Computed values

dissociation of adsorbed MoF₆ into MoF₅* and F* on Si-terminated Mo₅Si₃(110) / rev-vdW-DF2 (remark: the saddle is mainly another motion than the bond's breaking; further bonds break past the saddle) / d(Mo–F) at the transition state for the bond being cleaved: 3.65 Å / imaginary frequency of the transition state (magnitude, rigid slab): 44 1/cm / total net Bader charge of the adsorbed species in the TS geometry: -1.62 e / ZPE(TS) − ZPE(reactant state): 0.00 eV